First-principles data

Compound & Space group & Case & Theory & Nearest-neighbor distance averaged over all atoms [Å] & min. Ti–1NN distance [Å] & Distance from titanium to the furthest atom in its first coordination sphere [Å] \\
\hline
NbTi$_{7}$C$_{4}$ & R3m, no. 160 & (10$\bar{1}$0) plane strained biaxially by +2.4%, remaining dimensions unchanged & GGA-PBE & 2.124 & 2.101 & 2.148 \\